First-principles data

## BeCa$_{2}$SiF$_{2}$ (P6$_{3}$/mmc)
r²SCAN results
ε$_{inf}$: 6.58
frequency of the lowest Γ-point optical mode: 86 cm^-1
highest zone-centre vibrational frequency including the LO shift: 598 cm^-1
lowest polar phonon frequency: 227 cm^-1
static birefringence Δn(0): 0.39

## Tl6WO12 (R-3)
r²SCAN results
formation energy per atom: -1.1 eV per atom

## Hf$_{3}$O$_{2}$ (R-3c)
r²SCAN results
bulk modulus B$_{0}$: 201 GPa

## Ag$_{2}$SiTe$_{3}$ (Cmc2$_{1}$), temperature: 600, bands: hse06, carriers: holes, doping: 19
phonons at Γ and the response to a field (r²SCAN+rVV10) results
static relative permittivity supplied to AMSET: 12.0
effective POP energy: 20 meV

## CoNi$_{2}$CsO$_{6}$ (P-31m), temperature: 300
r²SCAN+U+rVV10 results
phonon thermal conductivity in the c direction at 300 K from the BTE with r2SCAN+U force constants: 2.14 W/m·K

## Mo$_{6}$ThSe$_{8}$ (R-3)
r²SCAN+rVV10 results
bulk modulus B$_{0}$: 95 GPa

## WDyN$_{3}$ (Pna2$_{1}$)
r²SCAN results
density ρ: 10.75 g/cm^3
formation energy ΔE$_{cp}$ relative to the most competing phases: 7 meV atom⁻¹

## ZrVB$_{2}$O$_{6}$ (R-3)
r²SCAN results
modulus of elasticity in shear: 75 GPa
elastic modulus (E): 195 GPa